DFT results

Within r2SCAN meta-GGA, TiSi2 [Fddd] (with a the shortest axis and c the longest) (remark: not checked against measurements) is found to have a Schottky defect formation energy per formula unit, non-interacting defects of 7.53 eV, a formation energy of a well-separated antisite pair of 5.56 eV, an E_f(V_Ti + Ti_i) at infinite separation of 6.41 eV and an E_f(V_Si + Si_i) at infinite separation of 4.80 eV.

Within DFT (PBEsol), PtAl2 [Fm-3m] (remark: not checked against measurements) is found to have a Schottky defect formation energy per formula unit, non-interacting defects of 5.95 eV, a formation energy of a well-separated antisite pair of 3.78 eV, an E_f(V_Pt + Pt_i) at infinite separation of 1.95 eV and an E_f(V_Al + Al_i) at infinite separation of 2.54 eV.

Within RPBE, zirconium disilicide (ZrSi2) [Cmcm, orthorhombic] (remark: not checked against measurements) is found to have a Schottky defect formation energy per formula unit, non-interacting defects of 3.05 eV, a formation energy of a well-separated antisite pair of 5.38 eV, an E_f(V_Zr + Zr_i) at infinite separation of 6.82 eV and an E_f(V_Si + Si_i) at infinite separation of 3.84 eV.

Al2La [Fd-3m, cubic] was studied in r2SCAN meta-GGA (remark: not checked against measurements), where its Schottky defect formation energy per formula unit, non-interacting defects equals 4.13 eV, its formation energy of a well-separated antisite pair equals 3.82 eV, its E_f(V_Al + Al_i) at infinite separation equals 4.24 eV and its E_f(V_La + La_i) at infinite separation equals 7.38 eV.

Ni2Al3 [P-3m1, trigonal] was studied in r2SCAN meta-GGA (remark: not checked against measurements), where its Schottky defect formation energy per formula unit, non-interacting defects equals 10.70 eV, its formation energy of a well-separated antisite pair equals 3.18 eV, its E_f(V_Ni + Ni_i) at infinite separation equals 1.39 eV and its E_f(V_Al + Al_i) at infinite separation equals 3.61 eV.

Within r2SCAN meta-GGA, ditantalum silicide (Ta2Si) [I4/mcm, tetragonal] (remark: not checked against measurements) is found to have a Schottky defect formation energy per formula unit, non-interacting defects of 8.20 eV, a formation energy of a well-separated antisite pair of 6.35 eV, an E_f(V_Ta + Ta_i) at infinite separation of 10.92 eV and an E_f(V_Si + Si_i) at infinite separation of 8.05 eV.

CuAl [C2/m, monoclinic] (beta = 125°) was studied in RPBE (remark: not checked against measurements), where its Schottky defect formation energy per formula unit, non-interacting defects equals 1.14 eV, its formation energy of a well-separated antisite pair equals 0.78 eV, its E_f(V_Cu + Cu_i) at infinite separation equals 0.80 eV and its E_f(V_Al + Al_i) at infinite separation equals 2.16 eV.

Within DFT (PBEsol), titanium trialuminide (Al3Ti) [I4/mmm, tetragonal] (Strukturbericht D0_22) (remark: not checked against measurements) is found to have a Schottky defect formation energy per formula unit, non-interacting defects of 8.57 eV, a formation energy of a well-separated antisite pair of 2.54 eV, an E_f(V_Al + Al_i) at infinite separation of 4.70 eV and an E_f(V_Ti + Ti_i) at infinite separation of 6.07 eV.